First-principles data

* otherwise H-saturated Si(001)(2×1), reaction Si2H5* + H* → SiH2* + SiH4(g) (elimination from an adsorbed fragment; the group's SiH3 leaves with the other site's H, and its Si atom bonds to that site) at the two atoms of one dimer (Si-Si2H5 and Si-H), 2.36 nm² slab cell: HSE06-D3(BJ)//r2SCAN+rVV10 (remark: not checked against measurements) activation energy 2.58 eV, reverse barrier from the adsorbed products 1.44 eV
* methylated amorphous SiO2 (a model of SiOCH), with 2.8 Si-CH3 and 1.4 OH per nm², carrying the product of O-H* + Ru(cymene)(chd) → O-Ru(cymene)(chd·H)*, reaction Ru(cymene)(chd·H)* + H2 → RuH(cymene)(chd·H)* + H* (with that H on an atom that held the fragment), 1.45 nm² cell: HSE06-D3(BJ)//r2SCAN+rVV10 (remark: not checked against measurements; a lower path may exist; one patch of a glass that a learned potential made; the slab may have a lower form) activation barrier from the adsorbed state 1.01 eV, transition-state level, with the zero of energy at the separated reactants 0.91 eV
* Si0.5Ge0.5(100)-(2×1), with one H on each dimer atom, etch step (*Ge)GeF3 + HF(g) → *GeH + GeF4(g) (HF breaking the last Ge-Ge back bond; once the site has reacted with 2 HF), 1.22 nm² cell: RPBE//r2SCAN+rVV10 (remark: r2SCAN+rVV10 missed its lab check on barriers; a lower path may exist; one random arrangement of the alloy) activation energy from the adsorbed state 2.24 eV, relative energy of the transition state, with the separated reactants as zero 2.11 eV, reverse barrier from the adsorbed products 1.91 eV
* amorphous Si3N4 with 4.3 NH2 and 4.3 NH per nm², reaction N-H* + ZrCp(NMe2)3 → N-Zr(C5H5)(NMe2)2* + HNMe2 (ZrCp(NMe2)3 = (cyclopentadienyl)tris(dimethylamido)zirconium), 1.16 nm² cell: rev-vdW-DF2//r2SCAN+rVV10 (remark: r2SCAN+rVV10 missed its lab check on barriers; its edge-sharing tetrahedra may be unusually reactive; one patch of a glass that a learned potential made; the slab has a lower form) activation barrier from the adsorbed state 0.55 eV, transition-state level, with the zero of energy at the separated reactants -0.42 eV